First-principles data

compound & system & theory & remark & result \\
\hline
SiFN(CH3)2 adsorbed on Mo/Si-terminated tetragonal MoSi2(110) & - & r2SCAN+rVV10//rev-vdW-DF2 & the same calculation in rev-vdW-DF2 missed its lab check & formation energy relative to CH4(g), NH3(g), SiH4(g), HF(g) and H2(g) -0.98 eV \\
Ga replacing As near the interface between an Al2O3 overlayer and cation-terminated In0.5Ga0.5As(001) & 7.9 Å into the In0.5Ga0.5As from interface 2, the lower cation-terminated (001) face of In0.5Ga0.5As against Al2O3, at a site bonded to 2 Ga + 2 In, Fermi level at the VBM of In0.5Ga0.5As, against α-Ga and grey As & HISS & one site in one model; not converged with the cell's size; a hybrid's energy for a metal is a doubtful reference; not checked against measurements & formation energy of the +2 charge state 2.78 eV \\
MoHCp adsorbed on Si-terminated Mo5Si3(110) & - & optB88-vdW//rev-vdW-DF2 & the same calculation in rev-vdW-DF2 missed its lab check & formation energy, ΔE_form, using solid Mo, CH4 gas and H2 gas as references 3.79 eV \\
interstitial O atom in the vicinity of the a-HfO2/a-SiO2 interface & 1.3 Å into the amorphous HfO2 from interface 1, bonded to 3 Hf at charge +1, bonded to 1 Hf + 1 Si at charge -2, Fermi level at the VBM of amorphous HfO2, against O2 molecules & HSE06 & one site in one model; includes a wider rearrangement of the stack; not converged with the cell's size; its depth differs with its charge; not checked against measurements & formation energy of the -1 charge state 3.47 eV; formation energy of the -2 charge state 4.50 eV \\
N adatom on Mo(110) precovered with 2.9 (CH3)3CN per nm² & in-plane cell area 1.75 nm² & optB88-vdW//rev-vdW-DF2 & the same calculation in rev-vdW-DF2 missed its lab check on clean surfaces & formation energy w.r.t. NH3(g) + H2(g) -1.10 eV \\
H interstitial close to the Si(111)/Si3N4 interface & 1.3 Å into the amorphous Si3N4 from interface 2, bonded to 1 N at charge +1, bonded to 1 N at charge -1, Fermi level at the VBM of Si, against H2 molecules & HISS & one site in one model; not checked against measurements & formation energy of the +1 charge state -0.47 eV \\
an interstitial O2 molecule in amorphous Ga-Zn oxide (Ga:Zn = 5:1) & at a site beside a void where it rests at charge 0 as a triplet O2 molecule, with O bonded to no metal, and O bonded to no metal, Fermi level at the conduction band minimum, against O2 gas & HSE06 & a learned potential made the glass; not checked against measurements, and a related check on crystals missed; without dispersion; one site in one model & energy required to form the defect in charge state 0 1.20 eV; energy required to form the defect in charge state -2 -0.87 eV \\
AlH(CH3) adsorbed on Al-terminated RuAl(100) precovered with 5.6 Cl per nm² & 1.07 nm² cell & RPBE//rev-vdW-DF2 & the same calculation in rev-vdW-DF2 missed its lab check on clean surfaces; the search may have missed a lower arrangement of the layer & ΔE_form with Al(s) and CH4(g) as reference states -0.07 eV; change in adsorption energy relative to the clean surface (positive = weaker binding) -0.61 eV \\
W vacancy near the interface of amorphous HfO2 on monolayer WSe2 & 3.2 Å into the monolayer WSe2 from interface 1, at a site bonded to 6 Se, Fermi level at the VBM of monolayer WSe2, against bcc W & HSE06+D3(BJ) & one site in one model; the carrier is trapped on other atoms nearby; a hybrid's energy for a metal is a doubtful reference; not checked against measurements & formation energy of the -2 charge state 7.01 eV \\
OOH adsorbed on Ru(0001) precovered with 11.8 O per nm² & 1.02 nm² cell & optB88-vdW//rev-vdW-DF2 & the same calculation in rev-vdW-DF2 missed its lab check on clean surfaces; an adsorbed state may be short-lived & formation energy w.r.t. H2O(g) + H2(g) 3.29 eV \\
O vacancy near the interface in HfO2/SiO2/Si(110) & 1.9 Å into the amorphous SiO2 from interface 1, the upper (110) face of Si against SiO2, at a site bonded to 2 Si, Fermi level at the VBM of Si, against O2 molecules & r2SCAN & one site in one model; the defect moves or rebonds away from this site; not converged with the cell's size; not checked against measurements & formation energy of the +2 charge state 5.85 eV \\
arsenic vacancy near the interface between HfO2 and In-terminated InAs(001) & 8.1 Å into the InAs from interface 1, the upper cation-terminated (001) face of InAs against HfO2, at a site bonded to 4 In, Fermi level at the VBM of InAs, against grey As & r2SCAN & one site in one model; includes a wider rearrangement of the stack; not converged with the cell's size; not checked against measurements & formation energy of the -3 charge state 4.91 eV \\
SiH3SiHSiH3_ad on the NiSi(111) facet terminated by both Ni and Si in the presence of 7.8 preadsorbed nickel atoms per nm² & in-plane cell area 1.16 nm² & r2SCAN+rVV10//rev-vdW-DF2 & the same calculation in rev-vdW-DF2 missed its lab check on clean surfaces; an adsorbed state may be short-lived & formation energy w.r.t. SiH4(g) + H2(g) -3.93 eV; change in adsorption energy relative to the clean surface (positive = weaker binding) -2.70 eV \\
a Ge vacancy near the interface of SiO2 on Ge(001) & 0.8 Å into the Ge from interface 1, at a site bonded to 2 Ge + 2 O, Fermi level at the VBM of Ge, against Ge & HSE06 & one site in one model; includes a wider rearrangement of the stack; the carrier is trapped on other atoms nearby; not converged with the cell's size; not checked against measurements & formation energy of the -1 charge state 2.67 eV \\
O_i defect in amorphous In-Ga-Zn oxide, cation ratio In:Ga:Zn = 2:3:1 & site whose q = 0 relaxed structure is a peroxide, cation distances 1.97 Å (Ga), 2.33 Å (In) and 2.57 Å (In) for one O, 2.28 and 2.43 Å (both In) for the other, n-type limit with EF at the CBM, ½O2 reservoir & HSE06 (relaxed in HSE06) & a learned potential made the glass; not checked against measurements, and a related check on crystals missed; one site in one model & energy required to form the defect in charge state 0 0.91 eV; energy required to form the defect in charge state -1 0.00 eV; energy required to form the defect in charge state -2 -1.55 eV \\
a-InGaZnO4 (cooled at 270 K/ps) with interstitial F & site where it relaxes to a fluoride ion in the -1 charge state, F coordinated to Ga (1.97 Å) and In (2.18 Å), Fermi level at the CBM, relative to ½F2 & HSE06 & a learned potential made the glass; not checked against measurements; one site in one model & energy required to form the defect in charge state -1 -3.29 eV \\